DFT results

Task: estimate the LDA on r2SCAN+rVV10 geometries result for Bi_Pb at the 180° (100) domain wall in tetragonal PbTiO3 (a and b fixed to the SrTiO3 lattice, q = +1, defect site (0, 0, 0) in the paraelectric reference cell, 65 Å² of wall per defect, wall kept planar as it moves) (remark: not checked against measurements; uncorrected for its images' field, which can attract the wall; may not be converged with the cell's length).
Answer: domain-wall step barrier through the defect, easier direction 0.242 eV and activation energy of the single wall step that crosses the defect, taken in the harder direction 0.481 eV

Task: estimate the ωB97X-D3(BJ) result for gaseous TiCl3I.
Answer: dipole moment 0.55 D

Q: What does binary-encounter-Bethe (BEB) theory on Hartree-Fock orbitals with an ωB97M-V threshold give for gaseous TiCpCl2 (name: dichloro(cyclopentadienyl)titanium) (remark: not checked against measurements; Hartree-Fock's electronic state may differ from DFT's)?
A: The 70 eV total electron ionisation (EI) cross-section is 19.7 Å², the 100 eV total electron ionisation (EI) cross-section is 19.1 Å², the 200 eV total electron ionisation (EI) cross-section is 15.1 Å², the 500 eV total electron ionisation (EI) cross-section is 8.88 Å² and the 1000 eV total electron ionisation (EI) cross-section is 5.38 Å².

Task: estimate the ωB97M-V/SMD//B3LYP-D4 result for IM2 (aqueous Si–Sn cleavage by OH⁻, SiF3-SnH3 cluster model of SiGeSn) (3 further explicit waters, etchant at 1 mol/L, associative path; at this point: with the bond broken and a new group on the center).
Answer: intrinsic atomic orbital partial charge on the central silicon atom 2.11 e, leaving-tin IAO charge -0.15 e and bond order (Wiberg) of the new Si–O linkage 0.90